Task: estimate the DD-r2SCAN result for substitutional Na on the Mg site in rock-salt magnesia (total magnetic moment 1 μB for q = 0 and 0 μB for q = -1).
Answer: transition level above valence band (0/-1) 1.33 eV and transition level below conduction band (0/-1) 7.29 eV